DFT results

B2GP-PLYP-D3(BJ)//ωB97X-D3(BJ) predicts that the gas-phase dissociative ionization e⁻ + In(MeCp)Me → InMe⁺ + MeCp + 2 e⁻ (remark: not checked against measurements) has a thermochemical threshold E_th(0 K) of 8.51 eV. CCSD(T)//ωB97X-D3(BJ) gives the gas-phase dissociative ionization e⁻ + GaMe(SH) → Ga(SH)⁺ + CH3 + 2 e⁻ (remark: not checked against measurements) a thermochemical threshold E_th(0 K) of 10.06 eV. PBE0-D3(BJ)//ωB97X-D3(BJ) predicts that the gas-phase dissociative ionization e⁻ + Ni(CO)2(SMe2) → Ni(CO)(SMe2)⁺ + CO + 2 e⁻ (remark: not checked against measurements; the double hybrid and the other functionals disagree) has a thermochemical threshold E_th(0 K) of 7.79 eV. r2SCAN-D4//ωB97X-D3(BJ) gives dissociative electron ionisation of isolated Ga(NH2)3 (products: Ga(NH2)2, NH2⁺, 2 e⁻) (remark: not checked against measurements) a thermochemical threshold E_th(0 K) of 14.65 eV. PBE0-D3(BJ)//ωB97X-D3(BJ) gives the gas-phase dissociative electron attachment e⁻ + IrOCl4 → IrCl4⁻ + O (remark: not checked against measurements) a thermochemical threshold E_th(0 K) of -1.49 eV. CCSD(T)//ωB97X-D3(BJ) predicts that CH2⁻ formation through loss of neutral CH in DEA to gaseous C2H3 (parent molecule: vinyl radical) (remark: not checked against measurements) has a thermochemical threshold E_th(0 K) of 6.35 eV. B2GP-PLYP-D3(BJ)//ωB97X-D3(BJ) predicts that the gas-phase dissociative ionization e⁻ + Ge2H6 → GeH3⁺ + GeH3 + 2 e⁻ (remark: not checked against measurements) has a thermochemical threshold E_th(0 K) of 10.91 eV. CCSD(T)//ωB97X-D3(BJ) predicts that I⁻ production by DEA to gas-phase MnI(CO)2 with Mn(CO)2 as the neutral fragment (remark: not checked against measurements; spin-contaminated) has a thermochemical threshold E_th(0 K) of 0.10 eV. PBE0-D3(BJ)//ωB97X-D3(BJ) predicts that the gas-phase dipolar dissociation e⁻ + SH → S⁺ + H⁻ + e⁻ (remark: not checked against measurements) has a thermochemical threshold E_th(0 K) of 13.41 eV. PBE0-D3(BJ)//ωB97X-D3(BJ) predicts that the gas-phase dissociative ionization e⁻ + SnMe3(NSi2H6) → SnMe3⁺ + NSi2H6 + 2 e⁻ (remark: not checked against measurements) has a thermochemical threshold E_th(0 K) of 9.93 eV. B2GP-PLYP-D3(BJ)//ωB97X-D3(BJ) predicts that the gas-phase dissociative ionization e⁻ + AlH(NEtMe) → AlH + NEtMe⁺ (rearranged) + 2 e⁻ (remark: not checked against measurements) has a thermochemical threshold E_th(0 K) of 7.68 eV. PBE0-D3(BJ)//ωB97X-D3(BJ) predicts that the gas-phase dissociative ionization e⁻ + MeNO2 → CH2NO2 + H⁺ + 2 e⁻ (parent molecule: nitromethane) has a thermochemical threshold E_th(0 K) of 17.77 eV. PBE0-D3(BJ)//ωB97X-D3(BJ) gives the gas-phase ion-pair formation e⁻ + NbFCl → NbF⁺ + Cl⁻ + e⁻ (remark: not checked against measurements) a thermochemical threshold E_th(0 K) of 8.91 eV. B2GP-PLYP-D3(BJ)//ωB97X-D3(BJ) gives the gas-phase ion-pair formation e⁻ + MoCpMe2 → MoMe2⁺ + Cp⁻ + e⁻ (remark: not checked against measurements; a ground state's spin is unsure) a thermochemical threshold E_th(0 K) of 9.00 eV. PBE0-D3(BJ)//ωB97X-D3(BJ) predicts that Cl⁻ formation from gaseous ZnCl(OAc) by electron-induced ion-pair dissociation, leaving Zn(OAc)⁺ (remark: not checked against measurements) has a thermochemical threshold E_th(0 K) of 8.85 eV. B2GP-PLYP-D3(BJ)//ωB97X-D3(BJ) predicts that H⁻ production by DEA to gas-phase BH2(SiH3) with BH(SiH3) as the neutral fragment (remark: not checked against measurements) has a thermochemical threshold E_th(0 K) of 3.73 eV. PBE0-D3(BJ)//ωB97X-D3(BJ) predicts that the gas-phase dissociative electron attachment e⁻ + TiCl3(OH) → TiCl2(OH)⁻ + Cl (remark: not checked against measurements; a structure keeps a stray imaginary mode) has a thermochemical threshold E_th(0 K) of 2.52 eV. B2GP-PLYP-D3(BJ)//ωB97X-D3(BJ) predicts that Br⁻ production by DEA to gas-phase GeClBr3 with GeClBr2 as the neutral fragment (remark: not checked against measurements) has a thermochemical threshold E_th(0 K) of -0.13 eV. ωB97M-V//ωB97X-D3(BJ) gives the dissociative attachment of a free electron to RuO2Br2 (gas phase, products RuOBr2⁻ and O) (remark: not checked against measurements; unsure, as CCSD(T) disagrees) a thermochemical threshold E_th(0 K) of 0.34 eV. CCSD(T)//ωB97X-D3(BJ) predicts that H⁻ formation from gaseous SiH2FI by electron-induced ion-pair dissociation, leaving SiHFI⁺ (remark: not checked against measurements) has a thermochemical threshold E_th(0 K) of 10.86 eV. ωB97M-V//ωB97X-D3(BJ) gives the gas-phase dissociative electron attachment e⁻ + Ga(NMe2) → Ga⁻ + NMe2 (remark: not checked against measurements; an atom's spin-orbit lowering may be too small) a thermochemical threshold E_th(0 K) of 2.89 eV. r2SCAN-D4//ωB97X-D3(BJ) predicts that the gas-phase dissociative ionization e⁻ + RuCpH(CO) → RuCp(CO)⁺ + H + 2 e⁻ (remark: not checked against measurements) has a thermochemical threshold E_th(0 K) of 9.57 eV. PBE0-D3(BJ)//ωB97X-D3(BJ) predicts that dissociative electron attachment to gas-phase Pd(allyl) yielding allyl⁻ and Pd (remark: not checked against measurements) has a thermochemical threshold E_th(0 K) of 1.28 eV. B2GP-PLYP-D3(BJ)//ωB97X-D3(BJ) predicts that the gas-phase DEA channel CH3CF2 + e⁻ → CF2 + CH3⁻ (parent molecule: 1,1-difluoroethyl radical) (remark: not checked against measurements) has a thermochemical threshold E_th(0 K) of 2.65 eV. B2GP-PLYP-D3(BJ)//ωB97X-D3(BJ) gives the gas-phase dissociative electron attachment e⁻ + MoOF4 → MoOF3⁻ + F (remark: not checked against measurements) a thermochemical threshold E_th(0 K) of 2.25 eV. r2SCAN-D4//ωB97X-D3(BJ) gives the gas-phase dissociative ionization e⁻ + OtBu → Me2CO + CH3⁺ + 2 e⁻ (parent molecule: tert-butoxyl radical) (remark: not checked against measurements) a thermochemical threshold E_th(0 K) of 10.21 eV. PBE0-D3(BJ)//ωB97X-D3(BJ) predicts that the gas-phase dissociative electron attachment e⁻ + SeEtCl → SeEt + Cl⁻ (remark: not checked against measurements) has a thermochemical threshold E_th(0 K) of -0.80 eV. B2GP-PLYP-D3(BJ)//ωB97X-D3(BJ) gives dissociative electron ionisation of isolated Mo(CO)2(PH3) (products: Mo(CO)2, PH3⁺, 2 e⁻) (remark: not checked against measurements; a ground state's spin is unsure) a thermochemical threshold E_th(0 K) of 11.87 eV. ωB97M-V//ωB97X-D3(BJ) gives the gas-phase ion-pair formation e⁻ + (CH2SiCl2)2 → C2H4Cl3Si2⁺ (SMILES Cl[Si]1C[Si](Cl)(Cl)C1) (rearranged) + Cl⁻ + e⁻ (parent molecule: 1,1,3,3-tetrachloro-1,3-disilacyclobutane) (remark: not checked against measurements) a thermochemical threshold E_th(0 K) of 8.31 eV. ωB97M-V//ωB97X-D3(BJ) gives neutral loss of NH3 on electron ionization of gaseous W(CO)5(NH3) (products: W(CO)5⁺ + NH3 + 2 e⁻) (remark: not checked against measurements; far from the other functionals) a thermochemical threshold E_th(0 K) of 9.29 eV. r2SCAN-D4//ωB97X-D3(BJ) gives the gas-phase dissociative electron attachment e⁻ + GaMe2(OSiMe3) → GaMe(OSiMe3) + CH3⁻ (remark: not checked against measurements) a thermochemical threshold E_th(0 K) of 3.04 eV. B2GP-PLYP-D3(BJ)//ωB97X-D3(BJ) predicts that the gas-phase dissociative ionization e⁻ + W(tBu)F5 → WF5⁺ + tBu + 2 e⁻ (remark: not checked against measurements) has a thermochemical threshold E_th(0 K) of 10.87 eV.